compound & symmetry & case & method & remark & result & experiment \\
\hline
BeSiAsP & Pmm2 & - & DFT-r2SCAN & - & E$_{f}$ -0.35 eV per atom & - \\
Co$_{2}$Fe$_{9}$VSi$_{4}$ & Cmmm & - & DFT-r2SCAN & - & total magnetic moment per atom 1.20 Bohr magnetons per atom & - \\
Pb$_{2}$SeS & R-3m & temperature: 600, bands: hse06, carriers: holes, doping: 19 & AMSET without the carriers' screening of phonons (r2SCAN's bands fitted to HSE06's, with spin-orbit coupling) & - & Seebeck coefficient calculated with AMSET at 600 K and a hole concentration of 10¹⁹ cm⁻³ 209 μV K⁻¹; AMSET-calculated p-type power factor maximized over carrier concentration at 600 K 11.0 μW/(cm K²); maximum p-type power factor along the best axis at 600 K from AMSET 11.1 μW/(cm K²); AMSET p-type PF_best/PF_worst at 600 K and the optimal doping for the best axis 1.0; peak p-type ZT at 600 K with an assumed lattice thermal conductivity 0.44 & - \\
perovskite calcium manganese oxide & Pnma & - & r2SCAN+U & - & average linear thermal expansivity at T = 300 K from a full QHA calculation with r2SCAN+U 8.7 ×10⁻⁶ K⁻¹; fraction of the positive contribution to thermal expansion canceled by modes with negative Grüneisen parameters at 300 K (r2SCAN+U) 0.00 % & linear thermal expansion coefficient = 17.5 10⁻⁶/K \\
monoclinic AlGaO$_{3}$ & - & temperature: 300, grain: 20 & DFT-HSE06 & - & largest eigenvalue of the κ$_{l}$ tensor at 300 K (HSE06 + BTE) 34.71 W m-1 K-1; HSE06-BTE average κ$_{lat}$ at 300 K with no isotope scattering 26.15 W m-1 K-1; fractional four-phonon scattering rate Γ$_{4}$/Γ$_{tot}$ of heat-carrying phonons at 300 K from the HSE06 Boltzmann transport equation (BTE) 3.0 %; phonon mean free path at which the normalized cumulative κ$_{L}$ reaches 0.5 (BTE with HSE06, T = 300 K) 70.6 nm; κ$_{ph}$(300 K) along a from HSE06 Boltzmann transport calculations 19.37 W m-1 K-1; κ$_{ph}$,b (300 K, HSE06 BTE) 34.71 W m-1 K-1 & - \\
NaKSb$_{2}$Se$_{2}$S$_{2}$ & P1 & - & r2SCAN+rVV10 & - & shear modulus of elasticity 7 GPa; elastic modulus 19 GPa & - \\
YK$_{2}$O$_{2}$(01-13) & P-3m1 & - & DFT-r2SCAN & - & work function 2.36 eV & - \\
rhombohedral Al4C3 & R-3m & - & PBEsol, with HSE06's band energies & not converged & c-axis hole mobility (tetragonal, trigonal or hexagonal crystal) 16 cm2/V·s; mobility of holes along the most favourable axis, computed using full matrix elements 23 cm2/V·s; basal-plane hole mobility (tetragonal, trigonal or hexagonal crystal) 23 cm2/V·s & - \\
Ba2PbSbO6 & R-3 & (10-11) surface & DFT-r2SCAN & - & work function 3.51 eV & - \\
Sn$_{2}$TeS & Pmn2$_{1}$ & - & DFT-r2SCAN & - & bulk elastic modulus 20 GPa & - \\
Al$_{17}$Ga$_{3}$Mo$_{4}$ & R32 & - & DFT-r2SCAN & - & shear modulus of elasticity 94 GPa; elastic modulus 227 GPa & - \\
MnMgS$_{2}$ & Pmn2$_{1}$ & - & derived from displacements and Berry phases for the dielectric response (r2SCAN+rVV10) & - & average frequency ω$_{avg}$ of the polar lattice vibrations 281 cm^-1 & - \\
Sn$_{2}$CuCoZr$_{2}$ & P-4m2 & temperature: 300 & DFT-HSE06 & - & κ$_{L}$ along c at 300 K (HSE06, phonon BTE) 10.30 W m-1 K-1 & - \\
Y$_{3}$CaTe$_{4}$ & Pm-3m & - & DFT-PBEsol & - & crystal density 5.95 g/cm³; formation energy ΔE$_{cp}$ relative to the most competing phases 37 meV atom⁻¹; N(E$_{F}$) 0.50 per eV per atom & - \\
Pa$_{3}$NaO$_{8}$ & Pm-3m & - & DFT-HSE06 & - & volume per atom 12.6 Å³/atom & - \\
SnS2 & Fd-3m & - & DFT-r2SCAN & - & E$_{f}$ -0.49 eV per atom & SnS2 (P-3m1): formation enthalpy = -40 kcal/mol (298 K) \\